Simulation summary

Within r2SCAN with semicore states, an O atom (bonded to 3 Ga at 1.83 to 1.93 Å) in low-density a-InGaZnO$_{4}$ model with ρ = 4.75 g·cm⁻³ (quenched sample no. 3, free of defects) (remark: such values missed their lab check; a learned potential made the glass) is found to have a quadrupole coupling C_Q of ¹⁷O of 4.86 MHz.